Within HSE06, PbCrAsO6 (space group P312, no. 149) is found to have a calculated Eg of 1.0 eV.

Ti4GeSiC2 (space group P-6m2, no. 187) was studied in HSE06, where its calculated Eg equals 0.0 eV.

Y6Au2Zn (space group Immm, no. 71) was studied in r2SCAN, where its calculated Eg equals 0.0 eV.

Within r2SCAN, CsAl(SeO4)2 (space group P-3, no. 147) is found to have a calculated Eg of 4.6 eV.

CaCu6Ge2 (space group P4/mmm, no. 123) was studied in HSE06, where its calculated Eg equals 0.0 eV.

Within HSE06, La4AgTe2Se (space group P2/m, no. 10) is found to have a calculated Eg of 0.0 eV.

C21H14O2S (space group P21, no. 4) was studied in HSE06, where its calculated Eg equals 1.8 eV.

Within r2SCAN+rVV10, KInP2S7 (space group C2, no. 5) is found to have a calculated Eg of 2.5 eV.

Within HSE06, ZnIn2TeSe3 (space group P1) is found to have a calculated Eg of 1.7 eV.

Within HSE06, C22H32CuF2N4O6 (space group P-1, no. 2) is found to have a calculated Eg of 3.9 eV.

Within HSE06, Ac2Hg3O6 (space group C2/m) is found to have a calculated Eg of 3.8 eV.

Within HSE06, Cs2KTlCl4 (space group P2/m, no. 10) is found to have a calculated Eg of 4.8 eV.

SrLa2Se3 (space group Immm, no. 71) was studied in HSE06, where its calculated Eg equals 0.0 eV.

BaYCuFeO5 (space group P4mm, no. 99) was studied in HSE06, where its calculated Eg equals 2.7 eV.

thortveitite (scandium disilicate) was studied in HSE06, where its calculated Eg equals 6.4 eV.

Within HSE06, Sr10Mg4FeMo5O30 (space group P-1, no. 2) is found to have a calculated Eg of 1.1 eV.